DFT results

We ran r2SCAN+U on LiNi3AlO5 (space group Cm) and found that its energy of formation is -1.92 eV per atom.

We ran r2SCAN+U on Li₂₄Mn₇Cr₅O₃₆ (space group P1, #1) and found that its energy of formation is -2.21 eV per atom.